Simulation summary

r2SCANh gives KSbTe2 (space group C2/c, #15) a computed band gap E_g of 1.60 eV.

r2SCAN+rVV10 gives PtHgSe3 (space group R-3, #148) a computed band gap E_g of 0.83 eV.

HSE06 gives TlCs2SbI6 (space group C2/m, #12) a computed band gap E_g of 1.56 eV.

r2SCAN predicts that SrV2F6 (space group P-31m) has a computed band gap E_g of 2.09 eV.

r2SCANh gives LuHf2TaO8 (space group P1) (no spin) a computed band gap E_g of 4.98 eV.

HSE06 predicts that ScCsCl3 (space group P6_3/mmc, #194) has a computed band gap E_g of 0.00 eV.

GW (G₀W₀@HSE06) predicts that potassium auride oxide (space group Pm-3m, #221) (start: HSE06) has a computed band gap E_g of 2.17 eV.

GW (G₀W₀@r2SCAN) predicts that scandium oxybromide (space group Pmmn, #59) has a computed band gap E_g of 6.31 eV.

GW (G₀W₀@r2SCAN) predicts that K2PdAs2 (space group Cmcm) (start: r²SCAN) has a computed band gap E_g of 1.30 eV.

evGW0 predicts that Ca3SiH2 (space group Pnma, #62) has a computed band gap E_g of 1.32 eV.

r2SCAN+D4 gives C2I5Cl9 (space group P1, #1) a computed band gap E_g of 1.57 eV.

HSE06 gives SnSr2 (space group Fm-3m, #225) a computed band gap E_g of 0.89 eV.